First-principles data

Sr2TiRuO6 (I4/m, #87), on the lattice of Sr2HfRuO6 / DFT-PBEsol / average DOS within approximately ±0.2 eV of the Fermi level: 0.289 states/eV per atom / spin polarization near E_F: -68.41 % / largest on-site spin moment: 1.291 Bohr magnetons
ordered W0.5Mo0.5 (Cmmm, #65), -3% biaxial strain in the (001) plane / revTPSS / average DOS within approximately ±0.2 eV of the Fermi level: 0.520 states/eV per atom / Fermi velocity averaged over the Fermi surface: 8.030 10⁵ m/s / strain energy: 52.27 meV atom⁻¹ / mean biaxial stress (tension positive): -19.11 GPa
HfNiSi2 (Pmma), at 6 GPa / DFT-PBE / average DOS within approximately ±0.2 eV of the Fermi level: 0.454 states/eV per atom
CuTe, sheet / WC (remark: doubtful) / average DOS within approximately ±0.2 eV of the Fermi level: 0.305 states/eV per atom
ThHg2 (P63/mmc) / optB88-vdW / average DOS within approximately ±0.2 eV of the Fermi level: 0.427 states/eV per atom
LaCu2Ge2 (I4/mmm, #139) / LDA (VWN) / average DOS within approximately ±0.2 eV of the Fermi level: 0.293 states/eV per atom
Ag4PdCuSn2 (Pm, #6), +0.75% biaxial strain in the (001) plane / DFT-PBEsol / average DOS within approximately ±0.2 eV of the Fermi level: 0.303 states/eV per atom / strain energy: 0.874 meV atom⁻¹ / mean biaxial stress (tension positive): 1.097 GPa
SnCdO2 (P4/nmm, #129), on the lattice of SnGeO2 / rev-vdW-DF2 (remark: doubtful) / average DOS within approximately ±0.2 eV of the Fermi level: 0.137 states/eV per atom
MnFe (P4/mmm, #123), +2.4% uniaxial strain along [001], other dimensions held / DFT-PBE (remark: doubtful) / average DOS within approximately ±0.2 eV of the Fermi level: 1.610 states/eV per atom / Fermi velocity averaged over the Fermi surface: 3.050 10⁵ m/s / strain energy: 7.617 meV atom⁻¹ / uniaxial stress (+ tensile, − compressive): 9.528 GPa
HfTa2W2Cr (C2/m) / PBE+SOC / average DOS within approximately ±0.2 eV of the Fermi level: 0.505 states/eV per atom
MnHgS2 (P-4m2, #115) / DFT (LDA) (remark: not the ground state; doubtful) / average DOS within approximately ±0.2 eV of the Fermi level: 0.102 states/eV per atom / spin polarization near E_F: 15.93 %
Cu6AlSn (Pmm2), -1.5% uniaxial strain along [001] / DFT-PBEsol / average DOS within approximately ±0.2 eV of the Fermi level: 0.294 states/eV per atom / strain energy: 1.417 meV atom⁻¹ / uniaxial stress (+ tensile, − compressive): -1.764 GPa
YHfNbAl (Pmm2, #25) / LAK / average DOS within approximately ±0.2 eV of the Fermi level: 1.061 states/eV per atom / Fermi velocity averaged over the Fermi surface: 2.765 10⁵ m/s
AuAgAl (R3m, #160), +3.6% shear strain between [0001] and [11-20] / DFT-PBEsol / average DOS within approximately ±0.2 eV of the Fermi level: 0.251 states/eV per atom / Fermi velocity averaged over the Fermi surface: 10.49 10⁵ m/s / strain energy: 2.486 meV atom⁻¹ / shear stress component: 1.423 GPa
RhNiCu (I4mm), -1% biaxial strain in the (001) plane / rSCAN / average DOS within approximately ±0.2 eV of the Fermi level: 0.923 states/eV per atom / Fermi velocity averaged over the Fermi surface: 3.641 10⁵ m/s / spin polarization near E_F: -57.52 % / largest on-site spin moment: 0.841 Bohr magnetons
Rb2WF4Cl2 (P4/mmm, #123), on the lattice of K2WF4Cl2 / DFT-PBEsol / average DOS within approximately ±0.2 eV of the Fermi level: 0.894 states/eV per atom